DFT results

| Formula | System | Theory | Remark | Isotropic 95Mo hyperfine parameter at the most spin-polarized atom in charge state -2 [MHz] |
|---|---|---|---|---|
| an S vacancy near the interface of h-BN on monolayer MoS2 | 1.5 Å into the monolayer MoS2 from interface 2, at a site bonded to 3 Mo | HSE06+D3(BJ) | one site in one model; this method missed its lab check | 35.5 |